First-principles data

příbramite (CuSbSe2) by r2SCAN+D4 → electron band mass 0.33 m₀
TaMoSe3Cl in #156 by r2SCAN+D4 → electron band mass 0.83 m₀
h-MgO in #194 by DFT (r2SCAN) → electron band mass 0.38 m₀
Li3AgSe2 in #72 by DFT (r2SCAN) → electron band mass 0.42 m₀